Simulation summary

tungsten adatom on ruthenium (10-10) | r²SCAN+rVV10 (remark: this method missed its lab check on metal adatoms; the slab's magnetism may be an artefact) | energy change on adsorbing an isolated atom on the surface (negative if bound): -6.993 eV
lone Cu adatom on an Zr-doped Cu(111) surface (1/4 of top-layer sites substituted) | RPBE (remark: the same calculation in r2SCAN+rVV10 missed its lab check on metal adatoms; the added element's arrangement is assumed) | energy change on adsorbing an isolated atom on the surface (negative if bound): -2.660 eV
isolated Cu atom adsorbed on Ta(110) covered by two pseudomorphic Nb overlayers | RPBE (remark: the same calculation in r2SCAN+rVV10 missed its lab check on metal adatoms; the added element's arrangement is assumed) | energy change on adsorbing an isolated atom on the surface (negative if bound): -2.987 eV
single molybdenum adatom on W(110) whose surface layer is a quarter Si | RPBE (remark: the same calculation in r2SCAN+rVV10 missed its lab check on metal adatoms; the added element's arrangement is assumed) | energy change on adsorbing an isolated atom on the surface (negative if bound): -4.706 eV
palladium adatom on molybdenum (110) | PBEsol (remark: the same calculation in r2SCAN+rVV10 missed its lab check on metal adatoms) | energy change on adsorbing an isolated atom on the surface (negative if bound): -4.830 eV
adsorbed Cu monomer on compressively strained Co(0001) (3%, biaxial) | r²SCAN+rVV10 (remark: this method missed its lab check on metal adatoms) | energy change on adsorbing an isolated atom on the surface (negative if bound): -3.351 eV
carbon adatom on titanium (0001) | RPBE (remark: not checked against measurements; the adatom is metastable, as it's lower once it enters or rearranges the surface) | energy change on adsorbing an isolated atom on the surface (negative if bound): -7.664 eV
single Si adatom on Si(111), with one H on each top Si atom | rev-vdW-DF2 (remark: not checked against measurements; it has partly or wholly broken a bond of the surface) | energy change on adsorbing an isolated atom on the surface (negative if bound): -2.456 eV
a single Ru adatom on Ir(111) with a quarter monolayer of S | r²SCAN+rVV10 (remark: this method missed its lab check on metal adatoms; functionals disagree on its spin; the added element's arrangement is assumed) | energy change on adsorbing an isolated atom on the surface (negative if bound): -4.660 eV
a single Mg adatom on bare α-quartz SiO2(0001), closed by siloxane bridges | rev-vdW-DF2 (remark: the same calculation in r2SCAN+rVV10 missed its lab check on metal adatoms) | energy change on adsorbing an isolated atom on the surface (negative if bound): -0.123 eV
single Mo atom adsorbed on graphene | PBEsol (remark: the same calculation in r2SCAN+rVV10 missed its lab check on metal adatoms; functionals disagree on its spin) | energy change on adsorbing an isolated atom on the surface (negative if bound): -0.802 eV